Within MACE-MPA-0+D3(BJ) (machine-learned potential), a neutral Ge vacancy (site 1 of 2) in ScGe₂NbO₈ [#82] (24-atom cell, chemical potentials of the pure elements) is found to have a formation energy of 10.2 eV. Neutral In on the Ga site in indium gallium phosphide (In₂GaP₃) [#44] (30-atom cell, chemical potentials of the pure elements) was studied in r2SCAN meta-GGA, where its formation energy equals 0.3 eV. An As substitutional on Se (site 4 of 4) in In₃SbS₂Se₄ [#8] (with 8.33% arsenic) was studied in PBE+D3(BJ), where its a equals 6.863 angstrom, its cell length b equals 3.902 angstrom, its c-axis lattice parameter equals 18.50 angstrom, its mean dopant-site bond length (CN = 3) equals 2.723 angstrom and its change in average atomic volume equals -1.357 %. Cd₂Zn₆SeS₅Te₂ [#35] was studied in Stillinger-Weber (force field), where its bulk modulus equals 80 GPa. Within SCAN, a neutral Sc-on-Pt antisite in CaScPt4 [F-43m] (24-atom cell) is found to have a DOS near E_F (about ±0.4 eV) of 0.581 states/eV per atom. Within CHGNet 0.3.0 (machine-learned potential), V₂CB [#123] is found to have a volume of 9 Å³ per atom. A B substitutional on C in Nb₂AlC MAX phase (1 out of 8) was studied in DFT (PBEsol), where its substitution energy E_sub equals 0.4 eV. In the lab, InGaO3 (C2/m) shows a band gap of 3.3 eV (β-Ga2O3 type, approximate). monoclinic InGaO₃ was studied in r²SCAN+rVV10, where its calculated E_gap equals 2.0 eV. Within DFT (PBE), an Ag substitutional on Mo (14-fold site) in Ta-W-Mo compound Ta₃WMo₂ [#38] (with 25% silver) is found to have a DOS near E_F (about ±0.4 eV) of 0.797 states/eV per atom. Within r2SCAN meta-GGA, a (112̄0)-oriented surface of potassium yttrium sulfide (KYS₂) [#166] (film 10.1 angstroms in thickness) is found to have a surface energy σ of 0.8 J/m^2. In the lab, bulk GaP (zincblende, F-43m) shows a smallest direct gap of 2.78 eV (300 K, at zone centre). A (110)-oriented surface of zincblende GaP [#216] (film 3.8 angstroms in thickness) was studied in PBE+D4, where its calculated direct gap E_g,dir equals 2.095 eV. Within r2SCAN meta-GGA, an O substitutional on B (site 3 of 3) in hP12-WB₂ [#194] (with 4.17% oxygen) is found to have an a of 3.012 angstrom, a c-axis lattice parameter of 14.14 angstrom, a mean dopant-site bond length (CN = 3) of 1.694 angstrom and a change in average atomic volume of 1.574 %. A Ca substitutional on La in La-Zn compound La₂Zn₁₇ [#166] (1 out of 4) was studied in r2SCAN meta-GGA, where its substitution energy E_sub equals 0.9 eV. A (010)-oriented surface of zirconium oxide (ZrO₂) [#29] (film 5.1 angstroms in thickness) was studied in DFT (PBE), where its mean distance to the closest neighbouring atom equals 2.019 angstrom, its height difference between the highest and lowest nuclei in the film equals 4.264 angstrom and its shortest nearest-neighbor distance equals 1.966 angstrom. Within DFT (PBE), a two-dimensional (2D) nanosheet of BSb is found to have a calculated maximum gap around the Fermi energy of 0.386 eV and a calculated E_LUMO − E_HOMO of 0.386 eV. Within DFT (PBEsol), a (100)-oriented surface of Ru-Ni-Al compound RuNi₂Al₃ [#65] (film 6.1 angstroms in thickness) is found to have a DOS near E_F (about ±0.2 eV) of 0.623 states/eV per atom. Within DFT (PBE), alpha-ThSi2-type LaSi2 [I41/amd] is found to have a volume of 22 Å³ per atom. A (111)-oriented surface of Au [#225] (film 14.5 angstroms in thickness) was studied in DFT (PBE), where its DOS near E_F (about ±0.2 eV) equals 0.299 states/eV per atom. In the lab, bulk GaSb (cubic, F-43m) shows a band gap of 0.7 eV (300 K). A (110)-oriented surface of GaSb-I (film 4.3 angstroms in thickness) was studied in DFT-LDA, where its calculated E_gap equals 0.9 eV. Within HSE06@PBE, a (112̄0)-oriented surface of ZnGaPS [#160] (film 7.6 angstroms in thickness) is found to have an IP of 6.3 eV. Within DFT (PBEsol), the (11-20) surface of Li2Ag [R3m] (4.4 Å film) is found to have a calculated E_gap of 0.0 eV. Within Stillinger-Weber (force field), Cd₃Zn₂S₂Se₃ [#8] is found to have a lowest ω_opt(Γ) (< 0 if imaginary) of 67.00 cm-1. Experiment gives CaCl2 (Pnnm) a formation enthalpy of -795 kJ/mol (standard enthalpy, from Born-Haber cycle data). hydrophilite (CaCl₂) was studied in MACE-MPA-0+D3(BJ) (machine-learned potential), where its enthalpy of formation equals -2.7 eV atom⁻¹. Substitutional Ru in Fe [#69] (-1.2% biaxial strain in the (110) plane, 1/32 doping) was studied in DFT (PBE), where its DOS near E_F (about ±0.4 eV) equals 1.282 states/eV per atom, its near-E_F spin polarization equals -0.18 %, its total spin moment per cell equals 0.752 μB and its largest on-site spin moment equals 1.837 μB. cesium rubidium hydride (CsRbH₂) [#166] was studied in MACE-MPA-0 (machine-learned potential), where its single-crystal elastic constant C44 equals 10.58 GPa. Within DFT (PBE), the (100) surface of NiFe [C2/m] (8.2 Å film) is found to have a work function φ of 4.9 eV. HfSeTe [#156] was studied in PBE+D3(BJ), where its enthalpy of formation equals -1.1 eV atom⁻¹. Within r2SCAN meta-GGA, strontium copper oxide (SrCu₂O₂) [#141] is found to have a volume of 15 Å³ per atom. palladium nickel germanide (PdNiGe₂) [#31] was studied in RPBE, where its calculated E_gap equals 0.0 eV. Within PET-OMat-S (machine-learned potential), Cd₂Sn₂AsP₃ [#5] is found to have an enthalpy of formation of -0.1 eV atom⁻¹. Within DFT (PBE), titanium gallium oxide (TiGa₃O₆) [#146] is found to have a largest on-site spin moment of 0.799 μB. Experimentally, unstrained InP (sphalerite, F-43m) has a band gap of 1.3 eV. indium phosphide (InP) [#119] (biaxially strained by -0.5% in the (001) plane) was studied in rSCAN, where its calculated maximum gap around the Fermi energy equals 0.862 eV and its calculated E_LUMO − E_HOMO equals 0.862 eV.